With HSE06, we obtain for monoclinic NiRh4Zn (C2/m, #12) (remark: doubtful: it includes the strain energy of another functional's geometry) an enthalpy of formation of -0.07 eV per atom.
With PBEsol, we obtain for tetragonal CTiV (I-4m2, #119) an enthalpy of formation of -0.55 eV per atom.
With r²SCAN, we obtain for tetragonal Fe4MoV5 (P4/mmm, #123) (remark: doubtful) an enthalpy of formation of -0.06 eV per atom.
Calculations on a two-dimensional (2D) nanosheet of MoNbS6Ti with PET-MAD-S 1.6 (machine-learned potential) yield an enthalpy of formation of -1.16 eV per atom.
With MACE-MPA-0 (machine-learned potential), we obtain for hexagonal Al3NiPt2Zr3 (P-62m, #189) an enthalpy of formation of -0.92 eV per atom.
With HSE06, we obtain for YRu4Sn6 (I-42m) (remark: doubtful: it includes the strain energy of another functional's geometry) an enthalpy of formation of -0.43 eV per atom.
Calculations on trigonal Al6As5N (P31m, #157) with PBEsol yield an enthalpy of formation of -0.52 eV per atom.
Calculations on monoclinic At4MgSn (C2/m, #12) with LDA yield an enthalpy of formation of -0.77 eV per atom.